DFT results

* Si–N bond-breaking reaction between H2PO4⁻ and a cluster mimicking silicon nitride (Si(NH2)2F-NHSiH3) under aqueous conditions, plus 3 explicit H2O, etchant conc. 1 M, proceeding associatively: r²SCAN-D4/SMD//B3LYP-D4 (remark: this method missed its lab check; the change with temperature is unreliable; probably overstates the barrier, as another protonated group would leave first; rough, as its top isn't a saddle; ωB97M-V's Si-N barriers are far below those from measured etch rates) common logarithm of the transition-state theory (TST) rate per bond per second in 1 molar etchant at 80 °C 5.8, common logarithm of the transition-state theory (TST) rate per bond per second in 1 molar etchant at 160 °C 7.1
* face-centered cubic Rh(100) with randomly deposited, annealed F at an areal density of 7.8 atoms/nm², sample-averaged (N = 2), 116 Å² surface area per cell: LAK + Boltzmann transport (remark: the same calculation in r2SCAN missed its lab check) degree of diffuse electron scattering, 1 - p (0 when purely specular) 0.884, one surface's contribution to (ρ − ρ0)d in a thick film 5.83 μΩ cm nm
* H2S on the α-Al2O3(1-102) facet, hydroxylated with 4.1 terminal and 4.1 bridging OH per nm², non-dissociative adsorption, θ = 0.82 nm⁻²: HSE06-D3//r²SCAN+rVV10 (remark: not checked against measurements; at best metastable, as a reacted form is lower in r2SCAN+rVV10) E_ads (negative for stable adsorption) -1.05 eV
* amorphous HfO2 with 6.7 OH per nm², reaction C4H7O2* + H* → nPrCOOH at a full inhibitor layer of butanoic acid (bound by nPrCOOH + OH* → C4H7O2* + H2O; 5.0 per nm²), 1.19 nm² cell: transition-state theory on optB88-vdW//r²SCAN+rVV10 (remark: r2SCAN+rVV10 missed its lab check on layers' densities and losses; one patch of a glass that a learned potential made; the loss may only thin the layer) log10(r_net / s⁻¹) per site at 150 °C, competing reactions neglected -11.4, log10(r_net / s⁻¹) per site at 250 °C, competing reactions neglected -5.6, log10(r_net / s⁻¹) per site at 350 °C, competing reactions neglected -1.6, log10(r_net / s⁻¹) per site at 450 °C, competing reactions neglected 1.3
* monoclinic ZrO2 (P21/c), interstitial N, charge 0, spin 1/2, about C1 symmetry, nucleus: O with 4 Zr at 2.17 to 2.29 Å, 2.77 Å from the atom with the most spin: HSE06 (remark: this charge is never the stable one) spin-up minus spin-down p occupation in the atom's PAW sphere 0.022 electrons
* the gas-phase dissociation IrBr3 → IrBr2 + Br: ωB97M-V//ωB97X-D3(BJ) (remark: not checked against measurements) BDE(0 K) 1.82 eV
* Cl atom adsorbed on the Si-terminated Mo3Si(110) surface: rev-vdW-DF2 (remark: this method missed its lab check on binding energies) Gibbs adsorption energy within the harmonic approximation at 200 °C and 10 Pa -2.36 eV, Gibbs adsorption energy within the harmonic approximation at 300 °C and 10 Pa -2.16 eV, Gibbs adsorption energy within the harmonic approximation at 400 °C and 10 Pa -1.95 eV
* pristine TiN(100), C atom (in C3H5O2; bonded to 2 O and C) of reacted EtCOOH (split into C3H5O2 (on Ti) and H (on Ti)), adsorbed at an areal density of 0.86/nm²: RPBE ΔSCF on r²SCAN+rVV10 geometries (remark: its lab check passed, but had no case like this; other products may be lower) C 1s XPS peak position on a Fermi-referenced binding-energy scale calibrated with one measured line 287.35 eV